Computed values

Crystal & Method & Shortest distance across [Å] \\
\hline
SrNb2O6(010)/Si(100) interface, fit 2 & r²SCAN+rVV10 & 1.66 \\